Simulation summary

Task: estimate the GGA-PBEsol result for Pb2CrO4 in I4/mmm, no. 139 (on the lattice of Ba2CrO4).
Answer: wavenumber of the lowest-lying optical phonon at the Brillouin zone centre (negative if imaginary) -104.5 cm⁻¹

Task: estimate the DFT-LDA result for Ge2Si in I-4m2.
Answer: atomic volume 21.7 A^3/atom

Q: What does DFT-LDA give for RaHfO3 in Pm-3m, no. 221?
A: The electron effective mass is 0.47 m_0.

Task: estimate the SCAN+rVV10 result for MgGeP2O8 in C2/m, no. 12.
Answer: ΔHf -2.51 eV/atom

Q: What does GGA-PBEsol give for TaPt8 in I4/mmm, no. 139 (+1.6% uniaxial strain along [100])?
A: The atomic volume is 15.2 A^3/atom.

Q: What does GGA-PBEsol give for Pb4SnSe3Te2 in R3m, no. 160?
A: The wavenumber of the lowest-lying optical phonon at the Brillouin zone centre (negative if imaginary) is 28.17 cm⁻¹.

Q: What does PET-OMAD-S (machine-learned potential) give for SrCaAuSb in F-43m, no. 216 (-0.75% uniaxial strain along [100])?
A: The ΔE vs. the undeformed cell is 0.230 meV/atom and the uniaxial stress (tension positive) is -0.377 GPa.

Task: estimate the r²SCAN result for CsLaTe2O8 in P-3m1, no. 164.
Answer: mean electronic dielectric constant ε∞ 2.653, mean long-wavelength refractive index 1.629 and double refraction (ne − no) -0.022

Q: What does SG4 give for Hf3ZrCN2 in I4mm, no. 107?
A: The atomic volume is 13.4 A^3/atom.

Task: estimate the HSE12 result for Ti2Sn in P63/mmc, no. 194 (+3% biaxial strain in the (0001) plane) (remark: without LO-TO splitting).
Answer: top zone-centre optical mode 308 cm⁻¹

Q: What does PET-OMat-S (machine-learned potential) give for Cu3NiAl8 in Pm-3m, no. 221?
A: The ΔHf is -0.26 eV/atom.

Q: What does SOGGA give for ZrIr2Zn in Fm-3m, no. 225?
A: The DOS within ~0.2 eV of EF is 0.117 states/eV per atom, the Drude plasma energy ħω_p averaged over directions is 2.158 eV and the ρ0λ averaged over transport directions is 68.31 10⁻¹⁶ Ω m².

Task: estimate the PET-MAD-S 1.6 (machine-learned potential) result for SnPtTe4 in Imma, no. 74.
Answer: atomic volume 31.6 A^3/atom

Task: estimate the GGA-PBEsol result for Sc3CoAu2 in P4/mmm, no. 123.
Answer: elastic modulus C13 102.0 GPa, elastic modulus C33 160.2 GPa, elastic modulus C44 49.41 GPa, largest on-site spin moment 0.715 μB, VRH Poisson's ratio 0.341 and aggregate compressional wave velocity VP 4.336 km/s

Q: What does r²SCAN give for CoSn2 in Fm-3m, no. 225 (+0.5% biaxial strain in the (001) plane)?
A: The wavenumber of the lowest-lying optical phonon at the Brillouin zone centre (negative if imaginary) is 143.4 cm⁻¹.

Q: What does r2SCAN+rVV10 give for AgCoP in F-43m, no. 216 (on the lattice of RhCoP)?
A: The DOS within ~0.2 eV of EF is 0.398 states/eV per atom, the ⟨vF⟩ is 6.098 10⁵ m/s, the spin polarization near the Fermi level is 6.44 % and the largest on-site spin moment is 1.140 μB.